- MoOs₃ (space group No. 59): DFT-PBEsol Debye characteristic temperature from elastic data 472.6 K
- PbSbAsO6 (space group P312), on the lattice of BaSbAsO6: DFT-r2SCAN Debye characteristic temperature from elastic data 347.6 K
- Pt₃Cu₃Ga₂ (space group No. 47), on the lattice of Ag3Cu3Ga2: DFT-r2SCAN Debye characteristic temperature from elastic data 258.1 K
- Pt₂ZnSi₂ (space group No. 12): DFT-r2SCAN Debye characteristic temperature from elastic data 326.4 K
- VPO5 (space group P4/nmm), started as P4/n: DFT-r2SCAN Debye characteristic temperature from elastic data 537.5 K
- ZnTiGa2 (space group P4/mmm): DFT-PBEsol Debye characteristic temperature from elastic data 436.6 K
- Na₃LuCl₆ (space group No. 148): DFT-PBEsol Debye characteristic temperature from elastic data 206.9 K
- PtAu₄Cu₃ (space group No. 47): DFT-PBEsol Debye characteristic temperature from elastic data 220.9 K
- NbRh (space group No. 123): DFT-r2SCAN Debye characteristic temperature from elastic data 375.1 K
- In₃GaAl₂Sb₆ (space group No. 25): PET-MAD-S 1.6 (machine-learned potential) Debye characteristic temperature from elastic data 219.8 K
- PdSi (palladium monosilicide) (space group No. 221): PET-OMat-S (machine-learned potential) Debye characteristic temperature from elastic data 205.2 K
- Ta2MoAl7Co (space group Cm): DFT-PBEsol Debye characteristic temperature from elastic data 453.3 K
- Ta2Re (space group I4/mmm), on the lattice of Ta2Cr: HSE12 Debye characteristic temperature from elastic data 400.0 K
- LuFeSi (space group No. 62): DFT-PBEsol Debye characteristic temperature from elastic data 357.4 K
- Ti3V2N4 (space group C2/m), at 4 GPa: DFT-PBEsol Debye characteristic temperature from elastic data 843.3 K
- Hf₂Al (space group No. 139): DFT-r2SCAN Debye characteristic temperature from elastic data 274.4 K
- Ni₃Ga (space group No. 139): DFT-r2SCAN Debye characteristic temperature from elastic data 414.1 K
- La₆O₆SeS₂ (space group No. 162): DFT-r2SCAN Debye characteristic temperature from elastic data 362.4 K
- Hg₃STe₂ (space group No. 5), C2 order with 48% unlike pairs: MACE-MPA-0 (machine-learned potential) Debye characteristic temperature from elastic data 110.4 K
- LaYO₃ (lanthanum yttrium oxide) (space group No. 74): DFT-r2SCAN Debye characteristic temperature from elastic data 425.8 K
- In₂Ga₂P₃Sb (space group No. 8): SevenNet-0 (machine-learned potential) Debye characteristic temperature from elastic data 229.8 K
- MnAu₃ (space group No. 221): DFT-PBEsol (remark: not the ground state) Debye characteristic temperature from elastic data 168.8 K
- LiCdBN2 (space group I-4m2): DFT-r2SCAN Debye characteristic temperature from elastic data 317.0 K
- ScGaGe (space group Cmcm), on the lattice of ScSiGe: DFT-PBEsol Debye characteristic temperature from elastic data 334.8 K